Calculated properties

Crystal  Space group  Case  Method  Remark  Result
monoclinic ZrO₂(001) hydroxylated to 7.5 bridged OH groups/nm²  -  Si atom (in C3H9Si; bonded to 3 C, and to O of the surface) of the adsorbed product of the step O-H* + SiMe3(NMe2) → O-SiMe3* + HNMe2, adsorbed at an areal density of 0.93/nm²  r²SCAN ΔSCF on r²SCAN+rVV10 geometries  not checked against measurements; the product may have lower forms  Si 2p3/2 BE shift relative to gas-phase TMSDMA (Si bonded to N and 3 C) -0.36 eV; initial-state contribution to the Si 2p3/2 core-level shift relative to Si bonded to N and 3 C in gaseous SiMe3(NMe2) 0.61 eV; core-hole screening (final-state) term of the Si 2p3/2 shift relative to Si bonded to N and 3 C in gaseous (CH3)3SiN(CH3)2 -0.97 eV
Mo(110) (clean surface)  -  C atom (in C8H24N4Ta; bonded to 3 H and N; one of 8 alike) of reacted Ta(NMe2)5 (split into C8H24N4Ta (on Mo) and C2H6N (on Mo)), adsorbed at an areal density of 0.89/nm²  r²SCAN ΔSCF on r²SCAN+rVV10 geometries  not checked against measurements; other products may be lower; the hole is probably overscreened in this small cell; a charge-transfer final state, so the main line may lie higher  C 1s BE shift (adsorbate-free surface WF added, ref. C bonded to 3 H and N in PDMAT gas) 0.05 eV
amorphous gallium-zinc oxide (1:5 Ga:Zn)  -  O atom (bonded to 4 Zn at 1.95 to 2.08 Å) (the lower in coupling of 2 such), defect-free quenched configuration #4  DFT-r2SCAN  such values missed their lab check; a learned potential made the glass  C_Q (e²qQ/h) of ¹⁷O -1.54 MHz; EFG asymmetry parameter η 0.70
TiN(111) surface with a complete O layer in place of the next N layer and H on a third of the O atoms  -  band of the umbrella of CH3 bonded to Si (3 modes per cell) at the reacting site after the step O-H* + SiMe3(NMe2) → O-SiMe3* + HNMe2, 0.9 nm² supercell  rev-vdW-DF2  not checked against measurements; an idealized termination; the product may have lower forms  infrared intensity per cell for polarization perpendicular to the surface 20 km/mol
amorphous In-Ga-Zn-O (In:Ga:Zn = 3:2:1)  -  O atom (of a hydroxyl; neighbours Zn at 2.01 Å (which has 4 O), Ga at 2.03 Å (5 O), Zn at 2.12 Å (4 O); H at 0.992 Å; 0.99 Å from the defect) at interstitial H (charge +1; as a hydroxyl; nearest metals Ga at 2.4 Å, Zn at 2.4 Å, Zn at 2.6 Å, In at 2.6 Å and In at 2.7 Å), broadening of 1 eV, energy axis shifted so the ZnO peak matches experiment  r²SCAN with half a core hole  not checked against measurements; a learned potential made the glass  O K-edge absorption intensity at the top of peak 1 of 2 (as a cross section) 0.74 Mb; O K-edge XAS intensity at the top of peak 2 of 2 (as a cross section) 1.48 Mb
SiO₂(101)-supported Al_3 (α-cristobalite phase, 2.4 –OSiMe3 and 2.4 –OH per nm² of surface)  -  lowest-energy structure found, unreacted with the surface  DFT-PBEsol  the same calculation in r2SCAN+rVV10 missed its lab check; may include a change of the surface itself; an atom lies within the surface; rests on an intact structure that is metastable against reacting with the surface  formation energy per atom relative to the bulk metal 2.20 eV; average binding energy per atom of the supported cluster, free-atom reference (positive = bound) 1.61 eV
C  Fd3̄m, no. 227  Bi–vacancy pair, most stable configuration on the diffusion path  DFT-PBEsol  depends on the cell's size; the same calculation in r2SCAN missed its lab check  relaxation volume in charge state -1 with the Fermi level at the valence band maximum 13.7 Å³; charge-state -1 relaxation volume, Fermi level pinned to the conduction band edge 12.9 Å³
amorphous InGaZnO₄ slab bearing 6.9 OH per square nanometer of surface  -  band of the bend of OH bonded to Ga (one mode per cell) at the reacting site after the step O-H* + Si(OEt)4 → O-Si(OEt)3* + EtOH, 1.2 nm² supercell  DFT-PBEsol  such values missed their lab check in r2SCAN+rVV10; one small patch, and a learned potential made the glass; the product may have lower forms  harmonic frequency 1036 cm⁻¹
monoclinic HfO2  P21/c  Nb on Hf's site next to a vacancy of O, charge -3, spin 1, on the O site with 3 Hf at a mean 2.08 Å, about C1 symmetry, nucleus: O with 2 Hf at 1.98 to 2.05 Å and 1 Nb at 2.17 Å, 2.17 Å from the atom with the most spin  r²SCAN on HSE06 geometries  the ground state is unsure  nuclear quadrupole coupling constant of ¹⁷O -1.23 MHz; spin density integrated over the atom's Voronoi cell 0.055 electrons
amorphous In-Zn oxide (In:Zn = 2:1)  -  11 O atoms (those within 4 Å of the defect) at interstitial H (charge -1; as H on metal; nearest metals Zn at 1.6 Å, Zn at 1.8 Å, Zn at 2.9 Å, In at 2.9 Å and In at 3.1 Å)  DFT-r2SCAN  not checked against measurements; a learned potential made the glass; usually not the lowest form at this charge; without the cell's charged background, about 0.2 eV higher per unit of positive charge  mean initial-state chemical shift in O 1s binding energy with respect to the same sites in the defect-free host -0.05 eV
reaction SiH3CH3* → CH3* + SiH3* on Co/Si-terminated CoSi(100) precovered with 3.2 Me-amd per nm²  -  1.56 nm² cell, Me-amd: N,N'-dimethylacetamidinate  rev-vdW-DF2  this method missed its lab check on clean surfaces' barriers; it may split as it lands; the layer has a lower arrangement that the search missed  forward barrier Ea,fwd, referenced to the adsorbed reactant 1.34 eV
Cu-Al compound CuAl₂  I4/mcm, no. 140  free-standing (100) nanofilm (thickness 1.1 nm), 11 atomic planes, both surfaces truncated at the Al plane 1.09 Å above the next Al plane, ordered array of 3.5 N adatoms per nm² on the upper surface  RPBE on rescaled r²SCAN geometries  not checked against measurements; partly reconstructed from the ideal cut  nitrogen adsorption energy ΔE_ads per adatom (referenced to ½ N₂, negative if favorable, without zero-point correction) -0.71 eV
(0001) surface of β-Si₃N₄ bearing 6.0 OH and 6.0 NH per square nanometer  -  band of the N-H stretch of hydrogen-bonded NH bonded to two Si (one mode per cell) at the reacting site before the step O-H* + Hf(NMe2)4 → O-Hf(NMe2)3* + HNMe2, 1.5 nm² supercell  DFT-PBEsol  not checked against measurements; rough, from few k-points  infrared intensity per cell, sum of the two in-plane polarizations 550 km/mol
cubic Dy₂O₃  -  Nb incorporated on the Dy sublattice, Wyckoff 8a site with 6 O neighbours, mean distance 2.28 Å, chemical potentials set to the elemental phases  r²SCAN with HSE06 band edges  the guest's 4f shell is frozen; not checked against measurements  formation energy with the Fermi level at midgap 1.57 eV; stable charge state q at midgap EF 2 e
rutile GeO₂  P4₂/mnm, no. 136  Rh incorporated on the Ge sublattice, charge +1, spin 1, about D2h symmetry, nucleus: Rh with 6 O at 1.91 to 1.92 Å, part of the defect and with the most spin  r²SCAN on HSE06 geometries  -  spin density integrated over the atom's Voronoi cell 0.998 electrons
dimerized Si₀.₅Ge₀.₅(100)-(2×1) with all dimer atoms singly capped by chlorine  -  etch step Cl2(g) → Cl (held as an anion, near the surface but with no covalent bond to it) + Cl (on the site's neighbour Ge and the site's own Si), with the surface's Ge-Si (the named bond) parted (the first reaction of Cl2 near the Si-Ge dimer bond of (*Ge)2(*GeCl)SiCl), near the site: one Ge that starts bonded to Cl at 2.16, Si at 2.40, Si at 2.41 and Si at 2.46 Å, 1.22 nm² cell  r²SCAN+rVV10  one random arrangement of the alloy  scissile Cl–Cl bond length in the transition-state geometry 2.11 angstrom
complex of a Ga vacancy and 3 added H near the a-Al₂O₃/a-InGaZnO₄ interface  -  z = 2.2 Å into amorphous InGaZnO₄, with z = 0 at interface 1  DFT-r2SCAN  one site in one model; a metastable level in HSE06; the glass itself may hold the carrier; includes a wider rearrangement of the stack; the same calculation in HSE06 missed its lab check  (+2/+1) charge transition level above the VBM of amorphous InGaZnO₄ 0.92 eV
freestanding Hf₀.₅Zr₀.₅O₂ membrane with (100) faces and 6 cation layers, derived from the centrosymmetric Pbcn polymorph  -  indexed with a = 4.9 Å, b = 5.7 Å, c = 5.2 Å, Hf and Zr on alternating planes, each surface with 1 NH in place of O per 30 Å²  one-shot HSE06 on r²SCAN+rVV10 orbitals and geometries  not checked against measurements; the bare film is only metastable; it may have no barrier to the lower form; only metastable  E_sub per O replaced by NH (referenced to the clean slab, NH₃ consumed, H₂O formed, negative if favored) 1.133 eV
MoP (molybdenum phosphide)  P6̄m2, no. 187  vacancy-assisted Au migration, at a P lattice site with a paired P vacancy, rich limits bounded by the pure elements or by spontaneously forming vacancies, no competing compounds included  DFT-r2SCAN  this method missed its lab check; diffusion in real samples may be far faster  Mo-rich activation energy for diffusion via equilibrium vacancies 3.47 eV; P-rich activation energy for diffusion via equilibrium vacancies 4.88 eV
C on Si's site with added H near the interface of nitrided SiO2 on the polar faces of 4H-SiC  -  interface 1 of nitrided SiO₂ on Si-face 4H-SiC (0001), 3.2 Å into the 4H-SiC  DFT-HSE06  one site in one model; not checked against measurements  binding energy (positive if bound) relative to interstitial H 4.9 Å into the 4H-SiC, Fermi level at the CBM of 4H-SiC 2.28 eV
amorphous In-Ga oxide (In:Ga = 1:1)  -  O atom (bonded to 1 In and 2 Ga; 2.69 Å from the defect) at an O vacancy holding one H (charge -1; as H on metal; the missing O was bonded to 1 In and 2 Ga; nearest metals Ga at 1.7 Å, In at 2.0 Å, Ga at 3.0 Å, Ga at 3.5 Å and Ga at 3.5 Å)  LAK on r²SCAN geometries  such values missed their lab check; a learned potential made the glass; it may ionize in a larger cell; metals trap two of the electrons, and in HSE06 such forms are almost never as stable as charge +1; includes a lasting rearrangement of the glass  C_Q (e²qQ/h) of ¹⁷O 4.92 MHz
InGaZnO4 (R3m) with Hf on 4% of the Zn sites (4.9×10²⁰ cm⁻³)  -  crystal with Ga and Zn in separate layers, periodic array of neutral dopants, at the undoped r2SCAN lattice, no spin-orbit coupling  DFT-r2SCAN  not checked against measurements  ΔE_VBM (doped minus undoped, host cores aligned) -0.025 eV; remaining spectral weight at the top of the valence band 84 %; hafnium character of the valence band edge 0.1 %; ΔE_CBM (doped minus undoped, host cores aligned) -0.033 eV; Bloch character retained by the conduction band edge 99 %; Hf contribution to the conduction band minimum 0.4 %
unmodified nickel (111)  -  ordered monolayer of the thiol C11H24OS (R-SH → RS* + ½ H2, R = 11-hydroxyundecyl), packing density 3.85 molecules/nm², 1 per supercell  rev-vdW-DF2  -  total number of gauche linkages in the tails 0 per cell; number of adsorbate–surface bonds averaged over the molecules 3 per molecule; average distance from the adsorbate's S to the surface Ni atoms it is bonded to 2.37 angstrom
bare tetragonal W2N(001), of the β-Mo2N type  -  ordered monolayer of the thiol C10H5F17S (R-SH → RS* + ½ H2, R = 1H,1H,2H,2H-perfluorodecyl), 2.73 molecules per nm², 1 per cell  rev-vdW-DF2  not checked against measurements; the uncoated surface has a lower, rebuilt form  monolayer formation energy per molecule from the uncoated substrate and the vapor (negative values favorable) -2.89 eV; area-normalised energy of reaction between the uncoated substrate and the vapour (negative when exothermic) -7.9 eV/nm²